With DFT (LDA), we obtain for YNp3Sb4 (Pm-3m) (remark: doubtful: it includes the strain energy of another functional's geometry) an E$_{mix}$ (ref. NpSb and YSb, both Fm$\bar{3}$m) of 1.357 meV atom⁻¹.